DFT results

[transition-state theory on rev-vdW-DF2//r²SCAN+rVV10] hydroxylated hexagonal La2O3(0001), with 10.0 OH per nm², reaction MoO2Cl2 → MoO2Cl* + Cl* at a full inhibitor layer of aniline (bound by aniline + OH* → C6H6N* + H2O; 3.3 per nm²), 1.20 nm² cell, gas at 10 Pa (remark: not checked against measurements; from a constrained structure, not a true saddle; the constraint may raise the top; the slab has a lower form; the surface has many forms, and lower ones may exist; with estimated vibrations): log10 of the first-order rate constant for reaction of the adsorbed species, in s⁻¹, at 400 °C = 5.1
[optB88-vdW//r²SCAN+rVV10] pristine W(110), reaction Hf(OiPr)4 → Hf(OiPr)3* + OiPr* (Hf(OiPr)4 = tetraisopropoxohafnium) at a full inhibitor layer of aniline (bound by aniline → C6H6N* + ½ H2; 2.7 per nm²), surface cell area 1.48 nm² (remark: not checked against measurements): TS energy relative to separated reactants = 0.07 eV, reaction barrier from the adsorbed state = 1.69 eV, ETS(inhibited) − ETS(uninhibited), each at its best site = 3.12 eV, reaction energy with the products still adsorbed, referenced to the separated reactants = -0.70 eV
[transition-state theory on HSE06-D3(BJ)//r²SCAN+rVV10] OH-terminated amorphous SiO2 (4.1 OH nm⁻²), reaction O-H* + Ru(EtCp)2 → O-Ru(EtCp)* + EtCpH (Ru(EtCp)2 = bis(ethylcyclopentadienyl)ruthenium) at a full inhibitor layer of phenylphosphonic acid (bound by PhPO3H2 + OH* → PC6H6O3* + H2O; 3.4 per nm²), 1.45 nm² supercell, gas pressure 10 Pa (remark: not checked against measurements; a structure isn't fully relaxed; from a constrained structure, not a true saddle; one patch of a glass that a learned potential made; the final products' energy is unknown; the slab has a lower form; with estimated vibrations): log10(net TOF / s⁻¹) at 150 °C, without competing reactions = -118.3, log10(net TOF / s⁻¹) at 250 °C, without competing reactions = -96.4, log10(net TOF / s⁻¹) at 350 °C, without competing reactions = -81.4
[ωB97M-V//r²SCAN+rVV10] OH-terminated amorphous HfO2 (6.7 OH nm⁻²), trichloro(cyclopentadienyl)hafnium adsorbed on a full inhibitor layer of acetic acid (bound by AcOH + OH* → C2H3O2* + H2O; 6.7 per nm²), less one molecule per cell,, surface cell area 1.19 nm² (remark: not checked against measurements; includes a rearrangement of the surface; one patch of a glass that a learned potential made): adsorption energy for molecular (undissociated) adsorption, negative if favorable = -1.30 eV
[transition-state theory on r²SCAN+rVV10] bare TiN(100) slab, reaction RuO4 → RuO3* + O* at a full inhibitor layer of 1-hexyne (bound by BuCCH → C6H9* + ½ H2; 5.6 per nm²), less one molecule per cell,, 1.78 nm² supercell, gas pressure 10 Pa (remark: not checked against measurements; a surface atom is drawn up, over an unknown barrier; from a constrained structure, not a true saddle; its electronic state is in doubt; other bonds change too; the adsorbed precursor is ionized, so this holds only at about one per cell; the inhibitors move aside, over an unknown barrier; the top may be a constrained point on the way into the layer; the top of the way in, as none of the reaction's own was located; with estimated vibrations): log10(net TOF / s⁻¹) at 150 °C, without competing reactions = 4.3, log10(net TOF / s⁻¹) at 250 °C, without competing reactions = 4.3, log10(net TOF / s⁻¹) at 350 °C, without competing reactions = 4.2
[r²SCAN+rVV10] a-TiO2 (4.1 OH/nm²) bearing O-MoO2Br* from O-H* + MoO2Br2 → O-MoO2Br* + HBr, reaction MoO2Br* + H2 → MoHO2* + HBr, surface cell area 1.46 nm² (remark: not checked against measurements; one patch of a glass that a learned potential made; the precursor's own reaction is doubtful): reaction barrier from the adsorbed state = 1.19 eV, TS energy relative to separated reactants = 1.10 eV, reaction energy with the products still adsorbed, referenced to the separated reactants = 0.81 eV, energy of the separated products relative to the separated reactants = 1.26 eV, E_des of the gaseous product = 0.45 eV
[transition-state theory on rev-vdW-DF2//r²SCAN+rVV10] non-crystalline RuO2 skin on Ru(0001) carrying 3.8 OH groups per nm² (native oxide of ruthenium, modelled), reaction O-H* + Ru(chd)(CO)3 → O-Ru(CO)3(chd·H)* (Ru(chd)(CO)3 = tricarbonyl(1,3-cyclohexadiene)ruthenium), 1.57 nm² supercell, gas pressure 10 Pa (remark: this method missed its lab check on sticking probabilities; a lower, reacted state exists; its electronic state is in doubt; one patch of a glass that a learned potential made; other bonds change too; the product can fall back, so it assumes a further step that takes 1 s; with estimated vibrations): log10(net TOF / s⁻¹) at 150 °C, without competing reactions = -10.5, log10(net TOF / s⁻¹) at 250 °C, without competing reactions = -11.5, log10(net TOF / s⁻¹) at 350 °C, without competing reactions = -12.2, log10(net TOF / s⁻¹) at 450 °C, without competing reactions = -12.7
[transition-state theory on optB88-vdW//r²SCAN+rVV10] buckled-dimer p(2×2) phase of the clean (100) face of germanium, reaction PH2(tBu) → PH(tBu)* + H* (PH2(tBu) = (tert-butyl)phosphine), 1.28 nm² supercell, gas pressure 10 Pa (remark: r2SCAN+rVV10 missed its lab check on sticking probabilities; a lower path may exist): Arrhenius activation energy referenced to the adsorbed state at 250 °C = 0.86 eV, log10 of the first-order rate constant for reaction of the adsorbed species, in s⁻¹, at 250 °C = 4.4, log10 of the rate constant of the reverse reaction in s⁻¹ at 250 °C = 3.2, log10 of the one-way (forward) rate per site in s⁻¹ at 250 °C, with no reverse reaction = 3.4
[transition-state theory on r²SCAN+rVV10] pristine Co(0001), reaction [C4H9O3P]H* + MoCl5 → [C4H9O3P]MoCl4* + HCl at a full inhibitor layer of butylphosphonic acid (bound by BuPO3H2 → PC4H10O3* + ½ H2; 5.4 per nm²), 1.47 nm² supercell, gas pressure 10 Pa (remark: not checked against measurements; from a constrained structure, not a true saddle; the adsorbed precursor is ionized, so this holds only at about one per cell; with estimated vibrations): lg(A/s⁻¹) for the forward reaction of the adsorbed reactant, T = 400 °C = 12.1, log10 of the first-order rate constant for reaction of the adsorbed species, in s⁻¹, at 400 °C = -19.4
[transition-state theory on r²SCAN+rVV10] β-Si3N4(0001) with 6.0 OH and 6.0 NH per nm², carrying the product of O-H* + Mo(NMe2)4 → O-Mo(NMe2)3* + HNMe2, H2 adsorbed, 1.50 nm² supercell, gas pressure 10 Pa (remark: not checked against measurements; a bond of the adsorbed molecule is much longer than in the gas; the precursor's own reaction is doubtful; the slab has a lower form): base-10 logarithm of the equilibrium fractional coverage of the intact adsorbate at 250 °C, without reactions = -11.2
[r²SCAN+rVV10] Si(100)-(2×1), with one NH2 and one H on each dimer, and every NH2 on the same side of the row, reaction Si-H* + Ru(EtCp)2 → Si-Ru(EtCp)* + EtCpH (Ru(EtCp)2 = bis(ethylcyclopentadienyl)ruthenium) at a full inhibitor layer of butanethiol (bound by BuSH + NH2* → C4H9S* + NH3; 3.4 per nm²), 1.18 nm² cell (remark: not checked against measurements): TS energy relative to separated reactants = 1.85 eV, reaction barrier from the adsorbed state = 2.54 eV, reaction energy with the products still adsorbed, referenced to the separated reactants = 1.65 eV, energy of the separated products relative to the separated reactants = 1.30 eV
[transition-state theory on optB88-vdW//r²SCAN+rVV10] pristine cubic TaN(100), distorted, reaction MoCl5 → MoCl4* + Cl* at a full inhibitor layer of (dimethylamino)trimethylsilane (bound by SiMe3(NMe2) → SiC5H14N* + ½ H2; 1.9 per nm²), less one molecule per cell,, 1.54 nm² supercell, gas pressure 10 Pa (remark: not checked against measurements; its electronic state is in doubt; the ideal slab's distortion is peculiar to this cell; with estimated vibrations): Arrhenius activation energy referenced to the adsorbed state at 400 °C = 0.74 eV, log10 of the first-order rate constant for reaction of the adsorbed species, in s⁻¹, at 400 °C = 7.6, log10 of the rate constant of the reverse reaction in s⁻¹ at 400 °C = 6.6, log10 of the one-way (forward) rate per site in s⁻¹ at 400 °C, with no reverse reaction = 4.1
[transition-state theory on r²SCAN+rVV10] OH-terminated amorphous Al2O3 (7.2 OH nm⁻²), reaction [C2H5S2]* + MoCl5 → Cl* + [C2H5S2]MoCl4 at a full inhibitor layer of 1,2-ethanedithiol (bound by ethanedithiol + OH* → C2H5S2* + H2O; 2.7 per nm²), 1.11 nm² supercell, gas pressure 10 Pa (remark: not checked against measurements; an unconfirmed saddle; one patch of a glass that a learned potential made; the slab has a lower form; with estimated vibrations): Arrhenius activation energy referenced to the adsorbed state at 400 °C = 0.30 eV, log10 of the first-order rate constant for reaction of the adsorbed species, in s⁻¹, at 400 °C = 11.0, log10 of the rate constant of the reverse reaction in s⁻¹ at 400 °C = 7.8, log10 of the reaction probability at 400 °C = 0.0
[transition-state theory on rev-vdW-DF2//r²SCAN+rVV10] pristine Cu(111), reaction [C7H7N]H* + Ru(EtCp)2 → [C7H7N]Ru(EtCp)* + EtCpH (Ru(EtCp)2 = bis(ethylcyclopentadienyl)ruthenium) at a full inhibitor layer of p-toluidine (bound by toluidine → C7H8N* + ½ H2; 4.0 per nm²), less one molecule per cell,, 1.48 nm² supercell, gas pressure 10 Pa (remark: not checked against measurements; a lower path may exist; a spectator ligand has slipped on or left its metal; with estimated vibrations): log10 of the first-order rate constant for reaction of the adsorbed species, in s⁻¹, at 250 °C = -7.9
[transition-state theory on optB88-vdW//r²SCAN+rVV10] pristine Ru(0001), reaction C8H17S* → C8H16 + SH* at a full inhibitor layer of 1-octanethiol (bound by OctSH → C8H17S* + ½ H2; 5.7 per nm²), surface cell area 1.57 nm² (remark: r2SCAN+rVV10 missed its lab check on layers' densities and losses; with estimated vibrations): Arrhenius Ea,fwd at 250 °C = 1.47 eV, log10 of the forward reaction rate constant in s⁻¹, T = 250 °C = -0.9, log10 of the rate constant of the reverse reaction in s⁻¹ at 250 °C = 9.7, Ea,des of the gaseous product at 250 °C (Arrhenius) = 1.49 eV, log10 of the desorption rate constant of the gaseous product in s⁻¹ at 250 °C = 3.9
[transition-state theory on r²SCAN+rVV10 (no better than guessing on published processes)] bare Mo(110) versus α-cristobalite SiO2(101) with 4.9 Cl per nm², initial uptake of MoCl5 with no inhibitor, P_prec = 10 Pa (remark: this method missed its lab check on sticking probabilities; first steps on ideal surfaces, not a film's selectivity; the limits are for a further step that takes 1 s or no time; this approach missed its lab check on selectivity; uptake on Mo(110) may be too high): lower limit of log10 of the uptake rate on Mo(110) over that on chlorinated cristobalite (400 °C) = 13.5, lower limit of log10 of the uptake rate on Mo(110) over that on chlorinated cristobalite (550 °C) = 11.9, upper limit of log10 of the uptake rate on Mo(110) over that on chlorinated cristobalite (400 °C) = 14.7, upper limit of log10 of the uptake rate on Mo(110) over that on chlorinated cristobalite (550 °C) = 15.0
[transition-state theory on optB88-vdW//r²SCAN+rVV10] bare Mo(110), reaction C8H20NSi* → CH2* + C7H18NSi* at a full inhibitor layer of butyl(dimethylamino)dimethylsilane (bound by SiMe2(nBu)(NMe2) → SiC8H20N* + ½ H2; 2.0 per nm²), 1.54 nm² cell (remark: r2SCAN+rVV10 missed its lab check on layers' densities and losses; an unconfirmed saddle; the products may lie far above their lowest places; with estimated vibrations): log10 of the rate constant of the reverse reaction in s⁻¹ at 250 °C = 8.4
[r²SCAN+rVV10] Cu2O(100) with 5.6 bridging OH per nm² (a model of copper's native oxide), carrying the product of Mo(cht)(CO)3 → Mo(cht)(CO)2* + CO, H2 adsorbed, surface cell area 1.43 nm² (remark: the reference surface relaxed to a lower form): d(H_ads–O_surf), shortest = 2.64 angstrom, sum of the Bader net atomic charges over the adsorbed molecule = -0.01 e
[r²SCAN+rVV10] amorphous MoO3 slab with a surface OH density of 4.1 per nm², modeling the native oxide on molybdenum, reaction C2H3O2* + H2O → AcOH + OH* at a full inhibitor layer of acetic acid (bound by AcOH + OH* → C2H3O2* + H2O; 4.1 per nm²), surface cell area 1.46 nm² (remark: this method missed its lab check on layers' densities and losses; from a constrained structure, not a true saddle; one patch of a glass that a learned potential made): reaction barrier from the adsorbed state = 0.53 eV, TS energy relative to separated reactants = 0.07 eV